formula	system	method	C 2p weight in the hole orbital created by vertical ionization [%]	H 1s weight in the hole orbital created by vertical ionization [%]	C 2s weight in the hole orbital created by vertical ionization [%]	share of the vertical-ionization hole orbital not accounted for by the isolated atoms' occupied shells [%]	RMS radius of the vertically ionized orbital [Å]
gaseous ZnEt2(PMe3)	name: diethyl(trimethylphosphine)zinc	ωB97M-V//ωB97X-D3(BJ)	77	10	6	5	2.3